DFT results

Crystal  Symmetry  Case  Theory  Strain energy per atom [meV per atom]  Half-trace of the in-plane stress tensor (compression negative) [GPa]
KGaSnS4  I-4  -0.75% biaxial strain in the (001) plane  TM  0.713  -0.476
InAl2NAs2  Imm2  -2.25% biaxial strain in the (100) plane  GGA-PBEsol  10.92  -4.010